Simulation summary

According to HSE06, TaNb3AsN3 (Pmm2) has an E_form of -0.9 eV per atom.
At the r2SCAN level, Ni6AgSb (P-6m2) shows an E_form of 0.1 eV per atom.
At the LDA level, lutetium orthoarsenate (LuAsO4) (P4/nbm) (remark: doubtful: it includes the strain energy of another functional's geometry) shows an E_form of -2.6 eV per atom.
At the RPA@PBEsol level, MnCoPtAl (F-43m) (remark: doubtful: it includes the strain energy of another functional's geometry) shows an E_form of -0.6 eV per atom.
At the r²SCAN+D3(BJ)-ATM level, Na2YBiTe2Se2 (P2/m) shows an E_form of -1.3 eV per atom.
According to r2SCAN, Zr2Cu4SiGe3 (Amm2) has an E_form of -0.4 eV per atom.
According to r2SCAN, SrAg2Se2 (P-3m1) has an E_form of -1.0 eV per atom.
At the LDA level, Pd5In (R32) (remark: doubtful: it includes the strain energy of another functional's geometry) shows an E_form of -0.3 eV per atom.
At the vdW-DF-cx level, Sn5S4Se (R-3m) shows an E_form of -0.6 eV per atom.
According to PBEsol, Si5Ge (P3m1) has an E_form of 0.0 eV per atom.
According to MS-PBEl, ZnLa2VO6 (R-3) (remark: doubtful: it includes the strain energy of another functional's geometry) has an E_form of -2.7 eV per atom.
According to r2SCAN, ScCdAg2 (P4mm) has an E_form of -0.2 eV per atom.
At the r2SCAN level, Sr2ZnO3 (Immm) shows an E_form of -2.5 eV per atom.
According to LDA, Ta2VB4 (Immm) (remark: doubtful: it includes the strain energy of another functional's geometry) has an E_form of -0.8 eV per atom.
According to AM05, VCuPd2 (I-4m2) has an E_form of -0.2 eV per atom.
According to HSE06, TiCu3Zn4 (P4/mmm) has an E_form of -0.1 eV per atom.